Crystal	Symmetry	Case	Theory	Average electron effective mass [m_e]
TlPbI<sub>3</sub>	Cmcm, orthorhombic	-	GGA-PBEsol	0.35
Ca<sub>4</sub>NSbBr<sub>2</sub>	I-4m2, tetragonal	at p = 2 GPa	revPBE+D3(BJ)	0.40
Ba2CaHf3O9	Amm2	+2.4% uniaxial strain along [100]	GGA-PBE	0.54
PbMgSeTe	P3m1, trigonal	at p = 4.5 GPa	revTPSS	0.44